Calculated properties

[hybrid DFT (HSE06)] Sc2O3 (scandium sesquioxide) (space group Ia-3, no. 206), hydrogen diffusing interstitially, bixbyite, 1- charge state: three-dimensional migration energy = 1.55 eV
[hybrid DFT (HSE06)] bixbyite In2O3 (space group Ia-3), Hf on In's site next to W on In's site: binding energy of the complex for Fermi level at the conduction band minimum (positive = bound) = -0.51 eV, binding energy of the complex for neutral defects (positive = bound) = -0.51 eV
[r2SCAN+rVV10 with HSE06 band edges] ordered MoSe0.5S1.5 (space group P3m1, no. 156), hydrogen in an interstitial position, Δμ at the growth limit of lowest defect ΔHf: formation energy E_f of the defect with charge +1 for a Fermi level at the top of the valence band = 1.08 eV, formation energy E_f of the defect with charge 0 for a Fermi level at the top of the valence band = 2.18 eV, formation energy E_f of the defect with charge -1 for a Fermi level at the top of the valence band = 3.58 eV
[DFT (r2SCAN)] Cu2TiS3(20-1) (space group C2/m, no. 12), top layer S, then S and Ti: surface energy = 0.20 J/m2
[hybrid DFT (HSE06)] Ga2O3 (space group C2/m), N migration by the vacancy mechanism, β-phase, on O's site, paired with a vacancy of O, charge +1: [0 1 0] migration barrier = 2.40 eV, energy at the top of the highest solute-atom jump = 2.40 eV
[hybrid DFT (HSE06)] Pb2O3 (space group P21/c), (100) surface, ending in Pb over O and O, from the bulk band edges: EA = 3.96 eV
[DFT (r2SCAN)] CuSi64 (space group R-3m), (11-20) surface, ending in CuSi16 over 16 Si: electron work function = 4.82 eV
[hybrid DFT (HSE06)] ordered Hf0.5Zr0.5O2 (space group Pc, no. 7), defect pair of aluminum replacing zirconium and lanthanum replacing hafnium, modeled as an ordered alloy (remark: the host may rearrange around Al_Zr–La_Hf(0)): metastable (0/-) defect level above the top of the valence band = 1.84 eV, metastable (0/-) defect level below the bottom of the conduction band = 3.74 eV